With r2SCAN, we obtain for the Ge(Zr)-C(O) complex in monoclinic zirconium oxide (#14) (charge -2, on the O site with 4 Zr at 2.15 to 2.27 Å, atom: C with 1 Ge at 1.90 Å and 3 Zr at 2.24 to 2.31 Å, part of the defect) a C Bader charge q (ground state) of -1.63 e. Calculations on a Ga atom (bonded to 4 O; 3.95 Å from the defect) at interstitial H (charge -1; as H on metal; nearest metals Ga at 1.6 Å, Zn at 1.8 Å, Ga at 3.0 Å, Ga at 3.3 Å and Zn at 3.4 Å) in amorphous InGaZnO_x (In/Ga/Zn molar ratio 1/3/2) with r2SCAN (remark: not checked against measurements; a learned potential made the glass; usually not the lowest form at this charge; without the cell's charged background, about 0.2 eV higher per unit of positive charge; with the core hole its sign may differ) yield a Ga 1s XPS binding energy shift (initial-state approximation) referenced to the mean of all Ga sites in the defect-free film of -0.14 eV and a Ga 1s BE shift (initial state only, same atom, defective minus pristine) of -0.27 eV. With r2SCAN+rVV10, we obtain for MoCl5 adsorbed on a full inhibitor layer of bis(dimethylamino)dimethylsilane (bound by SiMe2(NMe2)2 + H* → SiC4H12N* + C2H7N; 2.1 per nm²), less one molecule per cell, on amorphous SiO2 with 4.1 OH per nm² (1.45 nm² cell) (remark: a better pose may have been missed; one patch of a glass that a learned potential made; the reference layer relaxed to a lower form; the slab has a lower form) a minimum Mo(molecule)–N(inhibitor) distance of 2.46 Å, a Mo height of the precursor above the pristine layer's top heavy atom of 1.6 Å and a Bader charge of the adsorbate of -0.17 e. Calculations on Zr(i) migration in wurtzite gallium(III) nitride (path: the lowest for long-range travel within one plane, charge +2) with HSE06 (remark: not checked against measurements) yield a migration barrier of 1.68 eV. Calculations on a free-standing (011)-oriented film of polar orthorhombic HfO2 (Pmn21, 5 cation layers thick) (indexed on a 3.4 × 5.1 × 3.8 Å cell, with 2 H2O taken up on each face per 43 Å² cell, faces named by its polarization as cut) with r2SCAN on r2SCAN+rVV10 geometries (remark: the same calculation in r2SCAN+rVV10 missed its lab check; the film left that phase as it relaxed, and what it became depends on the search; rough, as the bare film leaves this phase) yield a reaction energy per H2O taken up by the bare film (negative if exothermic) of -1.424 eV. With r2SCAN+rVV10, we obtain for the reaction O(g) → O(surface) on initially bare Cu(110), after adsorbing 22.3 O per nm² (0.72 nm² cell) (remark: this method missed its lab check; a rebuilt layer, which a real surface needn't reach; r2SCAN+rVV10's magnetism here may be an artefact) a mean energy of reaction for building up this coverage from zero of -4.43 eV. With ωB97M-V//ωB97X-D3(BJ), we obtain for gaseous Ir(C2Me2)(CO) (name: (2-butyne)(carbonyl)iridium) (remark: not checked against measurements) an AIE of 7.04 eV. With harmonic transition-state theory on RPBE//rev-vdW-DF2, we obtain for the reaction Ir(MeCp)(chd)* + O* → Ir(cyclo[CH2CHCHCHCHCH])(MeCp)* + OH* on Ir(211) (chd: 1,3-cyclohexadiene) (remark: a much lower path may exist) a log10 of the forward rate coefficient in s⁻¹ per surface site at 200 °C, for unit coverages of the reactants of -9.2, a log10 of the forward rate coefficient in s⁻¹ per surface site at 300 °C, for unit coverages of the reactants of -5.4 and a log10 of the forward rate coefficient in s⁻¹ per surface site at 400 °C, for unit coverages of the reactants of -2.8. Calculations on the formation of [Ga(C3H4N2)(H2O)5]³⁺ from [Ga(H2O)6]³⁺ and C3H4N2 in water with loss of H2O (ligand, in any protonation state: imidazole) with r2SCAN-D4/SMD//B3LYP-D4 with no outer waters (remark: the same calculation in ωB97M-V/SMD missed its lab check; the method's mean absolute error on like measurements is 8.8 log units) yield a log K for binding at 25 °C of 5.9. Calculations on a freestanding [010]-oriented nanowire, 0.47 nm in diameter, of orthorhombic rhodium silicide (#62) (Rh2Si2 per period, 4 atoms in total) with r2SCAN yield a N(EF) of 0.726 states/(eV atom). Calculations on WO(C2H4)Cl3(a) → WOCl3(a) + C2H4(a) on the tungsten (110) surface with RPBE//rev-vdW-DF2 (remark: a bond is so stretched that an adsorbate may be little more than its pieces; the barrier may be far too high, as the path may not begin at the reactant's lowest pose; only an estimate, as no saddle converged) yield a forward activation barrier from the adsorbed reactant of 0.74 eV. Calculations on the etch step (*Ge)3GeCl + H2O(g) + H2O(g) → (*Ge)3Ge(OH) + HCl(g) + H2O(g) (H2O replacing Cl, with a second H2O as the proton's relay) on Ge(111) with a monolayer of Cl (one on each outermost Ge atom) (in-plane cell area of 1.25 nm²) with r2SCAN+rVV10 yield a zero-point energy correction to the barrier relative to the adsorbed reactant of -0.03 eV, a zero-point correction to the barrier measured from the separated reactants of 0.09 eV, a zero-point vibrational energy (ZPVE) correction to the coadsorption energy of the two unreacted molecules of 0.12 eV and a change in zero-point energy from isolated reactants to isolated products of -0.06 eV. Calculations on the gas-phase reaction Hf(OH)2 → Hf(OH) + OH with CCSD(T)//PBE0-D3(BJ) (remark: not checked against measurements; spin-orbit coupling is treated only roughly) yield a reaction enthalpy for bond cleavage at 298 K of 564.2 kJ mol⁻¹. Calculations on the gas-phase dissociation mmp → CH3OCH2C(O)CH3 + CH3 (parent molecule: 1-methoxy-2-methyl-2-propoxyl radical) with ωB97M-V//ωB97X-D3(BJ) (remark: not checked against measurements) yield a bond dissociation energy D_0 of 0.23 eV. Calculations on an isolated pair of neutral Sc and Ti atoms (lowest electronic state found, spin-unrestricted) with scalar-relativistic r2SCAN yield an excess of α over β electrons at an interatomic distance of 0.5 Å of 1, an excess of α over β electrons at an interatomic distance of 0.6 Å of 1, an excess of α over β electrons at an interatomic distance of 0.7 Å of 1, an excess of α over β electrons at an interatomic distance of 0.8 Å of 1, an excess of α over β electrons at an interatomic distance of 0.9 Å of 1 and an excess of α over β electrons at an interatomic distance of 1 Å of 3. With PBE0-D3(BJ), we obtain for the gas-phase reaction BH2Et → BH3 + C2H4 (remark: not checked against measurements) a ΔrH(298 K) of 158.3 kJ mol⁻¹ and an entropy of reaction at 298 K and 1 bar of 126 J/(mol K).